First-principles data

formula & space group & system & functional & computed bandgap [eV] & experimental value \\
\hline
open-framework Si (Si24) & Cmcm & +2.25% shear, axes [010] and [001] & PBEsol & 0.38 & unstrained Si (Si24, orthorhombic, Cmcm): band gap = 1.3 eV (direct, approximate value) \\
Al4P3As & P-4m2 & - & DD-RSH-CAM & 2.17 & - \\
B$_3$AlN$_3$As & Cm & - & N12 & 0.00 & - \\
full-Heusler Ba$_2$AuSb & - & - & LDA & 0.48 & - \\